DFT results

bare GaP(110), etch step *Ga + *PH2 + HF(g) → *Ga-F + PH3(g) (HF turning PH2 into PH3; once the site has reacted with 2 HF), 1.25 nm² cell by r2SCAN+rVV10 (remark: its k-points omit Γ, so the gap may be too wide) => highest occupied orbital energy of the initial slab on the absolute vacuum scale -5.78 eV, pre-reaction lowest unoccupied energy level of the slab with respect to vacuum -3.92 eV, highest occupied energy level of the slab relative to vacuum after the reaction step and removal of any gaseous product -6.24 eV, E_LUMO − E_vac of the slab (after the step, any gaseous product desorbed) -4.37 eV
β-Si3N4(0001) with 6.0 F and 6.0 NH per nm², etch step (*N)2SiF2 + HF(g) + H2O(g) → (*N)SiF3 + *NH + H2O(g) (HF breaking the Si-N back bond, with H2O as the proton's relay; once the site has reacted with 1 HF; the site also has a dative bond to *NH2), 1.50 nm² cell by r2SCAN+rVV10 (remark: one edge is a state of the slab's back; other bonds change too) => highest occupied energy level of the slab relative to vacuum after the reaction step and removal of any gaseous product -6.37 eV, E_LUMO − E_vac of the slab (after the step, any gaseous product desorbed) -1.75 eV
Ge(110) surface with each topmost Ge atom bonded to one H atom, etch step (*Ge)(*GeH)2GeF + F2(g) → (*Ge)(*GeH)GeF2 + *GeHF (F2 breaking the Ge-Ge chain bond), cell area 1.36 nm² by r2SCAN+rVV10 (remark: its k-points omit Γ, so the gap may be too wide) => highest occupied orbital energy of the initial slab on the absolute vacuum scale -5.18 eV, pre-reaction lowest unoccupied energy level of the slab with respect to vacuum -3.05 eV
α-cristobalite SiO2(101) with a single-silanol density of 4.9 nm⁻², reaction O-Mg(C5H5)* + H2 → O-MgH* + CpH (co-reactant's ligand exchange; following O-H* + MgCp2 → O-Mg(C5H5)* + CpH; the grafted Mg is bonded to one O and one OH of the surface), cell area 1.63 nm² by r2SCAN+rVV10 => top of the slab's occupied states referenced to vacuum before the step -5.92 eV, lowest unoccupied energy level of the starting slab with respect to vacuum -1.74 eV, out-of-plane dipole moment change per cell from the starting surface to the transition state (outward positive) 0.36 e Å, Hirshfeld partial charge of the reacting Mg at the TS 0.46 e
hydroxylated α-Al2O3(0001), with 15.3 bridging OH per nm², reaction O-H* + Si(OMe)4 → O-Si(OMe)3* + MeOH (first ligand exchange), 1.37 nm² cell by r2SCAN+rVV10 => top of the slab's occupied states referenced to vacuum before the step -5.57 eV, lowest unoccupied energy level of the starting slab with respect to vacuum -0.60 eV, slab HOMO energy vs. vacuum after reaction (any gas-phase product removed) -5.32 eV, E_LUMO of the reacted slab vs. vacuum (any gas-phase product removed) -0.41 eV
bare amorphous InGaZnO4, reaction ZrCl4 → ZrCl3* + Cl* (dissociative adsorption), 1.16 nm² cell by r2SCAN+rVV10 (remark: one patch of a glass that a learned potential made) => top of the slab's occupied states referenced to vacuum before the step -7.24 eV, lowest unoccupied energy level of the starting slab with respect to vacuum -5.32 eV, out-of-plane dipole moment change per cell from the starting surface to the transition state (outward positive) -0.30 e Å
4H-SiC(0001) fully OH-covered, one OH per top Si atom, reaction O-H* + Si2Cl6 → O-Si(SiCl3)Cl2* + HCl (first ligand exchange; SiCl3 = trichlorosilyl), cell area 0.98 nm² by r2SCAN+rVV10 (remark: on the hexagonally stacked one of this polytype's two terraces) => top of the slab's occupied states referenced to vacuum before the step -5.80 eV, lowest unoccupied energy level of the starting slab with respect to vacuum -3.02 eV, slab HOMO energy vs. vacuum after reaction (any gas-phase product removed) -6.44 eV, E_LUMO of the reacted slab vs. vacuum (any gas-phase product removed) -3.67 eV
Ge/Si(001)-2×1 with its top layer made of Ge and nothing else adsorbed, reaction CH2* → CH* + H* (decomposition of an adsorbed fragment; the group's H moves to a surface Ge atom that is three or more bonds from its site) bridging neighbouring atoms of two dimers in one row (Ge and Ge), cell area 2.36 nm² by r2SCAN+rVV10 (remark: its k-points omit Γ, so the gap may be too wide; the surface rearranged as it relaxed) => top of the slab's occupied states referenced to vacuum before the step -5.17 eV, lowest unoccupied energy level of the starting slab with respect to vacuum -4.41 eV
bare InP(110), reaction Zn(C2H5)2(g) → ZnC2H5* + C2H5* (dissociative adsorption; ZnC2H5 goes to the P atom and C2H5 to the In atom) at two bonded surface atoms (bare In and bare P), cell area 1.47 nm² by r2SCAN+rVV10 (remark: its k-points omit Γ, so the gap may be too wide) => top of the slab's occupied states referenced to vacuum before the step -5.61 eV, lowest unoccupied energy level of the starting slab with respect to vacuum -3.66 eV
hydroxylated m-HfO2(001) with 7.6 bridging OH per nm², reaction O-AlEt2* + H2O → O-AlEt(OH)* + C2H6 (co-reactant's ligand exchange; following O-H* + AlEt3 → O-AlEt2* + C2H6; the grafted Al is bonded to two O of the surface), cell area 1.06 nm² by r2SCAN+rVV10 => slab HOMO energy vs. vacuum after reaction (any gas-phase product removed) -6.40 eV, E_LUMO of the reacted slab vs. vacuum (any gas-phase product removed) -2.28 eV, change in slab dipole per cell along the outward normal from before to after the step, once any volatile product has left 0.16 e Å
clean AlN(10-10), reaction B(C2H5)3(g) → B(C2H5)2* + C2H5* (dissociative adsorption; B(C2H5)2 goes to the N atom and C2H5 to the Al atom) at two bonded surface atoms (bare Al and bare N), 1.23 nm² cell by r2SCAN+rVV10 (remark: its k-points omit Γ, so the gap may be too wide) => top of the slab's occupied states referenced to vacuum before the step -5.84 eV, lowest unoccupied energy level of the starting slab with respect to vacuum -2.42 eV
Si(110) surface with each topmost Si atom bonded to one H atom, etch step (*Si)(*SiH)2SiH + F2(g) → (*Si)(*SiH)SiHF + *SiHF (F2 breaking the Si-Si chain bond), cell area 1.25 nm² by r2SCAN+rVV10 (remark: its k-points omit Γ, so the gap may be too wide) => highest occupied orbital energy of the initial slab on the absolute vacuum scale -5.31 eV, pre-reaction lowest unoccupied energy level of the slab with respect to vacuum -3.23 eV
1L MoS2 with a top-layer S vacancy concentration of 1/16, etch step CH3F(g) → CH3 (near the surface, with no covalent bond to it) + F (on 2 Mo) (CH3F breaking its C-F bond), cell area 1.40 nm² by r2SCAN+rVV10 (remark: its k-points omit Γ, so the gap may be too wide) => highest occupied orbital energy of the initial slab on the absolute vacuum scale -6.07 eV, pre-reaction lowest unoccupied energy level of the slab with respect to vacuum -4.85 eV
clean Si(001)-2×1, strained by +1.5% in its plane, neutral As atom on Si's site, cell area 2.44 nm² by r2SCAN+rVV10 (remark: a carrier lies partly on the slab's underside; its k-points omit Γ, so the gap may be too wide; the reference's carrier lies at the surface, so it depends on that one's depth) => highest occupied level of the slab (with As in the sixth atomic layer, relative to vacuum) -5.03 eV, lowest unoccupied level of the slab (with As in the sixth atomic layer, relative to vacuum) -4.90 eV, highest occupied level of the slab (with As in the ninth atomic layer, relative to vacuum) -5.01 eV, lowest unoccupied level of the slab (with As in the ninth atomic layer, relative to vacuum) -4.89 eV